Computed values

crystal, symmetry, method, calculated energy gap [eV]
TlVO2(TeO3), "Pna21, No. 33", HSE06, 3.54
CuMg30ZnO32, "P4/mmm, No. 123", r2SCAN, 0.84
NaBaCuO2, P2/c, HSE06, 3.72
MgP, "P42/mnm, No. 136", r2SCAN, 0.90